First-principles data

Q: What does r2SCAN give for extra O atom at an interstitial site near the amorphous HfO2/amorphous InGaZn4O7 interface (1.6 Å into the amorphous HfO2 from interface 2, bonded to 1 O at charge +2, bonded to 1 Hf + 1 In + 2 Zn at charge -2) (remark: one site in one model; the glass itself may hold the carrier; the defect moves or rebonds away from this site; its depth differs with its charge; the same calculation in HSE06 missed its lab check)?
A: The (-1/-2) charge transition level above the a-InGaZn4O7 VBM is 0.64 eV.